orthorhombic perovskite sodium magnesium hydride / r²SCAN / decomposition energy per H2 released: 0.92 eV per molecule / first-step weight loss due to H2 release: 4.01 %
LaK3Sb2 (No. 72) / HSE06 / calculated Eg: 1.74 eV
Cr2As (No. 129) / PBE / net magnetic moment μ: 0.00 Bohr magnetons per atom
ScCd2CuTe4 (No. 160) / HSE06 / calculated Eg: 0.97 eV
Ni3Cu2Na5O10 (No. 12) / r2SCAN+U / V/N: 10.4 Å3/atom
SnAgBa (No. 194), NM calculation / r²SCAN / K0: 39 GPa
Al2BaNF5 (No. 71) / r²SCAN / V/N: 13.3 Å3/atom
BiCaK (No. 129) / r²SCAN / high-frequency dielectric constant ε∞ (r2SCAN): 6.15
NiCuF5 (No. 15) / r2SCAN+U / largest atom-resolved magnetic moment: 1.69 Bohr magnetons / saturation magnetisation μ_0M_s: 0.00 T / energy advantage of parallel spin alignment over the best alternative arrangement: -105 meV per magnetic atom
OsGaSr2O6 (No. 87) / r²SCAN / calculated density: 7.37 g/cm³ / energy relative to competing phases: -28 meV per atom / atomisation energy per atom: 5.46 eV/atom
Ra4Ba2Au3As3 (P-3m1) / r2SCAN+rVV10 / formation enthalpy: -1.05 eV/atom
BaCuAs (P63/mmc) / HSE06 / calculated Eg: 0.39 eV
SnHf2SrBa2O9 (No. 164) / r²SCAN / V/N: 14.2 Å3/atom
BiMgLi2 (No. 216) / r²SCAN / V/N: 22.3 Å3/atom
ZrNbCo2H6 (Amm2) / r²SCAN / net magnetic moment μ: 0.00 Bohr magnetons per atom
CrFr3O4F (No. 140) / r²SCAN / V/N: 23.4 Å3/atom